aluminum nitride, boron replacing aluminum neighboring sulfur replacing nitrogen, charge 0, spin 1/2, about Cs symmetry, nucleus: Al with 4 N at 1.88 to 1.92 Å, 2.49 Å from the atom with the most spin, mean of 2 alike | DFT-HSE06 (remark: this charge is never the stable one; the isotropic part lacks core polarization) | principal ²⁷Al hyperfine coupling of smallest magnitude: 0.77 MHz | principal ²⁷Al hyperfine coupling of second-largest magnitude: -15.4 MHz | largest-magnitude principal component of A(²⁷Al): -15.7 MHz